Calculated properties

| compound | symmetry | system | method | result | measured |
|---|---|---|---|---|---|
| RuO(SeO<sub>3</sub>) | C2/m, #12 | - | hybrid DFT (HSE06) | computed smallest direct band-gap energy E<sub>g</sub>,dir 2.28 eV | - |
| K<sub>3</sub>Ac<sub>2</sub>Te<sub>4</sub>I | R-3m, #166 | - | r2SCAN+rVV10 | computed E<sub>g</sub> 2.28 eV | - |
| CsAgCl<sub>2</sub> | Cmcm, #63 | - | r2SCAN+rVV10 | ρ 4.47 g/cm3; formation energy with respect to competing phases -10 meV atom⁻¹; cohesive energy 3.16 eV per atom | - |
| Li<sub>2</sub>WO<sub>4</sub>(IV) | - | - | hybrid DFT (HSE06) | formation energy from the elements -2.23 eV per atom | Li2WO4 (R-3): formation enthalpy = -1603 kJ/mol, or -2.373 eV/atom |
| MnFeRe2O8 | Cm | - | r2SCAN+U | magnetic moment 0.00 μB per atom | - |
| Li2MgS2 | P3m1 | - | hybrid DFT (HSE06) | computed smallest direct band-gap energy E<sub>g</sub>,dir 4.21 eV; ρ 1.93 g/cm3; formation energy with respect to competing phases 58 meV atom⁻¹ | - |
| VI2 | Fd-3m | - | r2SCAN+U+rVV10 | atomic volume 32.5 Å^3/atom | - |
| Tm<sub>2</sub>O<sub>3</sub> | C2/m, #12 | - | DFT (r2SCAN) | formation energy from the elements -3.96 eV per atom | Tm2O3 (Ia-3): formation enthalpy = -1899.9 kJ/mol, or -3.9382 eV/atom (298 K) |
| LaIF<sub>2</sub> | R-3m, #166 | - | r2SCAN+D4 | atomic volume 22.4 Å^3/atom | - |
| Cs<sub>2</sub>PaF<sub>7</sub> | P6<sub>3</sub>mc, #186 | - | DFT (r2SCAN) | ρ 5.00 g/cm3; formation energy with respect to competing phases 52 meV atom⁻¹; cohesive energy 5.11 eV per atom | - |
| TlI7 | P2/m | start: r²SCAN | G₀W₀@r2SCAN | smallest vertical quasi-particle gap at the G₀W₀ level with an r²SCAN reference 1.88 eV; offset of the smallest direct gap above the band gap in G0W0 starting from r2SCAN 0.21 eV | - |
| Sr(OH)2·H2O | Pm | compare: structure | PBEsol against the same structure | PBEsol energy relative to the lower-energy structure in its trial report 26 meV atom⁻¹ | - |
| Sr<sub>4</sub>IrO<sub>7</sub> | P-42<sub>1</sub>m, #113 | - | DFT (r2SCAN) | formation energy from the elements -1.96 eV per atom | - |
| W<sub>3</sub>O<sub>8</sub>Cl<sub>2</sub> | P6mm, #183 | - | DFT (r2SCAN) | atomic volume 23.1 Å^3/atom | - |
| Gd4Pt3Tl4 | P-43m | - | DFT (r2SCAN) | site magnetic moment (max.) 7.21 Bohr magnetons; μ_0M_s 1.26 T; magnitude of the spin polarization at the Fermi level 26 %; energy advantage of parallel spin alignment over the best alternative arrangement 33 meV per magnetic atom | - |
| TiS3 | P21/m | - | vdW-DF-cx | magnetic moment 0.00 μB per atom | - |